Calculated properties

clean (100) surface of MgO, ligand transfer O* + TiF4 → O-TiF3* + F*, which hands F to a top Mg atom (originally bonded to 5 O), cell area 1.41 nm² by r2SCAN+rVV10 => bond length of the newly formed F–Mg bond in the product state 2.00 angstrom, bond length of the newly formed Ti–O bond in the product state 1.75 angstrom